First-principles data

ullmannite-type PdSbS in P213 was studied in PET-OMAD-S (machine-learned potential), where its volume equals 19.5 Å³ per atom.

SnHf$_2$SiO$_8$ in #2 was studied in PBE, where its mean distance from Hf to its 6 nearest neighbours equals 2.091 Å.

the B$_2$NAs(010) surface in #12 (5.3 Å thick) was studied in LDA, where its ionization potential equals 5.34 eV.

Within MACE-MPA-0 (machine-learned potential), Y$_2$CdZrO$_6$ in #14 is found to have a shear modulus (Hill average) of 48.89 GPa and a Young's modulus (Hill average) of 127.9 GPa.